DFT results

## Na8AuHg2 (C2/m)
DFT-r2SCAN results
Na–Au nearest-neighbor distance: 2.97 Å
Na–Hg nearest-neighbor distance: 3.11 Å

## VMgP2O7 (No. 5)
r²SCAN+U results
P–O nearest-neighbor distance: 1.52 Å
Mg–O nearest-neighbor distance: 2.08 Å
V–O nearest-neighbor distance: 2.10 Å

## ReNa4O5 (No. 2)
DFT-r2SCAN results
Re–O nearest-neighbor distance: 1.86 Å
Na–O nearest-neighbor distance: 2.25 Å

## Ni (Fm-3m)
DFT-r2SCAN results
Ni–Ni nearest-neighbor distance: 2.46 Å

## Zn2Ir4Sr3 (No. 12)
DFT-r2SCAN results
Ir–Ir nearest-neighbor distance: 2.50 Å
Ir–Zn nearest-neighbor distance: 2.58 Å
Sr–Ir nearest-neighbor distance: 2.90 Å

## K4GeSiSe6 (P1)
r²SCAN+rVV10 results
Si–Se nearest-neighbor distance: 2.22 Å
Ge–Se nearest-neighbor distance: 2.30 Å
K–Se nearest-neighbor distance: 3.26 Å

## Co3Dy2Si5 (No. 15)
DFT-r2SCAN results
Co–Si nearest-neighbor distance: 2.24 Å
Dy–Si nearest-neighbor distance: 2.84 Å

## Mn3Fe2SiC (Cmcm)
DFT-r2SCAN results
Fe–C nearest-neighbor distance: 2.00 Å
Mn–C nearest-neighbor distance: 2.08 Å
Fe–Si nearest-neighbor distance: 2.32 Å
Mn–Fe nearest-neighbor distance: 2.49 Å

## Mg17Ba2 (No. 166)
DFT-r2SCAN results
Mg–Mg nearest-neighbor distance: 3.03 Å
Ba–Mg nearest-neighbor distance: 3.74 Å

## Mo2MnF12 (No. 2)
r²SCAN+U+rVV10 results
Mo–F nearest-neighbor distance: 1.81 Å
Mn–F nearest-neighbor distance: 2.08 Å

## Hf3Cu4 (I4/mmm)
DFT-r2SCAN results
Cu–Cu nearest-neighbor distance: 2.61 Å
Hf–Cu nearest-neighbor distance: 2.70 Å

## Eu3K5Cl12 (No. 189)
r²SCAN+rVV10 results
Eu–Cl nearest-neighbor distance: 2.77 Å
K–Cl nearest-neighbor distance: 3.06 Å